{"formula": "RbTlAl2O4", "sg": "Pbca", "case": "temperature: 400", "xc": "Boltzmann equation in r²SCAN", "average relative linewidth ⟨Γ/ω⟩ at 400 K from the r2SCAN phonon Boltzmann equation [%]": 6.45, "wave-like tunneling fraction of the lattice thermal conductivity at 400 K from the Boltzmann transport equation with r2SCAN [%]": 59.92}